Computed values

According to PBEsol, a Sb-for-Sn substitution (SbSn) in monoclinic GeSi5C5Sn in Pm, no. 6 (1-in-4 replacement) has an energy of substitution of 1.1 eV.

According to r2SCAN, monoclinic ZrRb2Cl2I4(001) surface in C2/m, no. 12 (12.8 Å thick layer) has an ionisation energy of 5.9 eV.